DFT results

Calculations on S substituting for O near the interface of amorphous HfO2 on single-layer WS2 (1.3 Å into the amorphous HfO2 from interface 1, at a site bonded to 3 Hf) with HISS (remark: one site in one model; a metastable level in HSE06; includes a wider rearrangement of the stack; the same calculation in HSE06 missed its lab check) yield a trap energy above the valence band of 1L WS2, +2/+1 transition of 1.23 eV.